DFT results

According to DFT (PBE), TlTaB2O6 [No. 31] has a ΔH_f of -2.38 eV/atom.

According to r2SCAN meta-GGA, Y3Mn3In2Ga [P-62m] has a volume of 22.6 A^3/atom.